DFT results

With r2SCAN, we obtain for Ta incorporated on the Zr sublattice complexed with Hf incorporated on the Zr sublattice (Ta_Zr–Hf_Zr) in m-ZrO₂ (charge +1) an atoms-in-molecules (AIM) charge of one zirconium atom 5.2 Å from the defect's center of 2.67 e.